| compound | symmetry | system | functional | average volume per atom [Å^3/atom] |
|---|---|---|---|---|
| AgBaCa | Pnma | - | r²SCAN | 37.2 |
| Ta5Zn18 | P4/mmm | no spin | r²SCAN | 14.8 |
| double perovskite Ca2FeO6W | P21/c | - | GGA-PBE | 11.9 |
| F6HgRb2Zn | Fm-3m | - | r²SCAN | 16.0 |
| Ga2BiSb | R3m | - | GGA-PBE | 31.7 |
| ullmannite-type IrSbSe | - | - | r2SCAN+rVV10 | 19.9 |
| AlBBaO4 | R3c | - | r²SCAN | 13.5 |
| GaO5ScSr2 | Ima2 | - | GGA-PBE | 14.5 |